diamond cubic Si (Fd3̄m, #227), Cd_Si, charge 0, spin 1, about C3v symmetry, nucleus: Si with 4 Si at 2.35 to 2.36 Å, 3.71 Å from the atom with the most spin, mean of 3 alike
functional: DD-PBE0 on HSE06 geometries
remark: the ground state is unsure; the isotropic part lacks core polarization
²⁹Si isotropic hyperfine coupling constant: -5.06 MHz
²⁹Si anisotropic hyperfine parameter b (with A∥ = a + 2b): -1.70 MHz

4H-CSi, (O_C + V_C) complex, 4H polytype, charge +1, spin 1/2, on the hexagonal site of C and the quasi-cubic site of C, about Cs symmetry, nucleus: Si with 2 C at 2.02 to 2.03 Å and 3 Si at 2.35 to 2.63 Å, 2.62 Å from the atom with the most spin
functional: r²SCAN on HSE06 geometries
remark: the isotropic part lacks core polarization
²⁹Si isotropic hyperfine coupling constant: 87.2 MHz
²⁹Si anisotropic hyperfine parameter b (with A∥ = a + 2b): -8.76 MHz